Simulation summary

Ra5Nb2O10 (space group Cmc21) by r²SCANh, of the electrons alone, at long wavelengths -> birefringence Δn 0.042, refractive index n 1.982